{"formula": "CHCHCHC* → CCHCHC* + H* on Ru(101̄1)", "xc": "r2SCAN+rVV10//rev-vdW-DF2", "remark": "not checked against measurements", "ΔE_rxn (species adsorbed separately) [eV]": -0.53}
{"formula": "elementary step cyclo[C(CH)CHCHCHCHCH]* → cyclo[C(C)CHCHCHCHCH]* + H* on the Mo(110) surface", "xc": "r2SCAN+rVV10//rev-vdW-DF2", "remark": "not checked against measurements", "ΔE_rxn (species adsorbed separately) [eV]": -0.30}